CHGNet 0.3.0 (machine-learned potential) gives Ba₃Au₂ (R3̄, rhombohedral) ((0001) in-plane biaxial strain of +1%) an energy relative to the unstrained cell of 0.624 meV/atom and a mean in-plane stress, positive in tension of 0.266 GPa.